{"compound": "reactant-complex minimum on the gas-phase potential energy surface for the oxidative addition RhCl(CO)2 + PH3 → RhH(PH2)Cl(CO)2", "system": "S = 0", "method": "r2SCAN-D4//ωB97X-D3(BJ)", "remark": "not checked against measurements", "enthalpy minus the summed enthalpies of the isolated reactants, all at 298 K [kJ mol⁻¹]": -143.3}
{"compound": "bare Mo(110) surface", "system": "Si atom (bonded to H and Cl, and to 3 Mo of the surface) of intact adsorbed SiH3Cl, θ = 0.89 nm⁻²", "method": "RPBE ΔSCF on r2SCAN+rVV10 geometries", "remark": "its lab check passed, but had no case like this; at best metastable, as a reacted form is lower", "Si 2p3/2 core-level binding energy relative to EF (calibrated against one experimental peak) [eV]": 100.70}